Computed values

MgO in Fm-3m, Ga on Mg's site next to Sc on Mg's site, charge +1, spin 1/2, about C2v symmetry, nucleus: O with 4 Mg at 2.02 to 2.14 Å and 1 Sc at 2.10 Å, 2.36 Å from the atom with the most spin, mean of 2 alike by HSE06 (remark: this charge is never the stable one) => ¹⁷O principal hyperfine coupling constant (smallest in magnitude) -112 MHz, oxygen-17 hyperfine interaction tensor eigenvalue with the middle absolute value -112 MHz, largest-magnitude principal value of the ¹⁷O hyperfine tensor -152 MHz, core-polarisation term of the isotropic ¹⁷O HFCC 8.94 MHz
alpha-aluminum(III) oxide, complex formed by a zinc-for-aluminum substitution and a nitrogen-for-oxygen substitution, charge +1, spin 1/2, about C1 symmetry, nucleus: O with 3 Al at 1.83 to 1.94 Å and 1 Zn at 2.01 Å, 2.99 Å from the atom with the most spin by HSE06 (remark: this charge is never the stable one) => ¹⁷O principal hyperfine coupling constant (smallest in magnitude) -3.84 MHz, oxygen-17 hyperfine interaction tensor eigenvalue with the middle absolute value -3.92 MHz, largest-magnitude principal value of the ¹⁷O hyperfine tensor -17.9 MHz, core-polarisation term of the isotropic ¹⁷O HFCC 3.58 MHz
monoclinic hafnium(IV) oxide in No. 14, rhodium-for-hafnium substitution, charge +1, spin 1, about C1 symmetry, nucleus: O with 1 Rh at 2.09 Å and 3 Hf at 2.17 to 2.30 Å, 2.09 Å from the atom with the most spin by HSE06 => ¹⁷O principal hyperfine coupling constant (smallest in magnitude) -0.52 MHz, oxygen-17 hyperfine interaction tensor eigenvalue with the middle absolute value 0.78 MHz, largest-magnitude principal value of the ¹⁷O hyperfine tensor -7.90 MHz, core-polarisation term of the isotropic ¹⁷O HFCC 1.12 MHz
HfZrO4 in Pc, N on O's site next to Si on Hf's site, polar orthorhombic phase, Hf and Zr in alternate (001) planes, charge +2, spin 1/2, on the O site with 2 Hf and 2 Zr at a mean 2.19 Å, about C1 symmetry, nucleus: O with 1 Hf at 2.05 Å and 2 Zr at 2.05 to 2.13 Å, 2.87 Å from the atom with the most spin by HSE06 => ¹⁷O principal hyperfine coupling constant (smallest in magnitude) -1.95 MHz, oxygen-17 hyperfine interaction tensor eigenvalue with the middle absolute value -1.98 MHz, largest-magnitude principal value of the ¹⁷O hyperfine tensor -5.72 MHz, core-polarisation term of the isotropic ¹⁷O HFCC 0.75 MHz
α-quartz silicon(IV) oxide, complex formed by a silicon vacancy and a sulfur-for-oxygen substitution, charge +1, spin 1/2, about C1 symmetry, nucleus: O with 1 S at 1.59 Å and 1 Si at 1.66 Å, 1.59 Å from the atom with the most spin by HSE06 (remark: this charge is never the stable one) => ¹⁷O principal hyperfine coupling constant (smallest in magnitude) 8.51 MHz, oxygen-17 hyperfine interaction tensor eigenvalue with the middle absolute value 9.14 MHz, largest-magnitude principal value of the ¹⁷O hyperfine tensor -24.0 MHz, core-polarisation term of the isotropic ¹⁷O HFCC 7.58 MHz
monoclinic ZrO2 in P21/c, La on Zr's site next to Si on Zr's site, charge 0, spin 1/2, about C1 symmetry, nucleus: O with 1 O at 2.13 Å and 3 Zr at 2.19 to 2.27 Å, with the most spin by HSE06 (remark: a lower, rearranged state exists) => ¹⁷O principal hyperfine coupling constant (smallest in magnitude) 46.1 MHz, oxygen-17 hyperfine interaction tensor eigenvalue with the middle absolute value 47.7 MHz, largest-magnitude principal value of the ¹⁷O hyperfine tensor -286 MHz, core-polarisation term of the isotropic ¹⁷O HFCC 95.6 MHz
wurtzite zinc monoxide, complex formed by a lithium-for-zinc substitution and a lithium-for-zinc substitution, charge -1, spin 1/2, about C1 symmetry, nucleus: O with 2 Zn at 1.98 to 1.99 Å and 1 Li at 2.04 Å, with the most spin by HSE06 => ¹⁷O principal hyperfine coupling constant (smallest in magnitude) 79.2 MHz, oxygen-17 hyperfine interaction tensor eigenvalue with the middle absolute value 81.1 MHz, largest-magnitude principal value of the ¹⁷O hyperfine tensor -300 MHz, core-polarisation term of the isotropic ¹⁷O HFCC 109 MHz